| Compound | Symmetry | Theory | Unit-cell parameter a [Å] | experiment |
|---|---|---|---|---|
| pyrochlore La2Hf2O7 | Fd-3m | HSE | 10.764 | a = 10.78 Å (pyrochlore) |